DFT results

## TaNb3N4 [Pmm2]
PBEsol results
density of states within about 0.4 eV of the Fermi level: 0.112 states/eV per atom
energy relative to the Fmm2 order: -0.112 meV/atom

## CuMnV₂Se₇ [C2, No. 5]
vdW-DF-C09 results
density of states within about 0.4 eV of the Fermi level: 0.555 states/eV per atom
spin polarisation near the Fermi level: 19.00 %
largest spin moment on one atom: 3.314 μB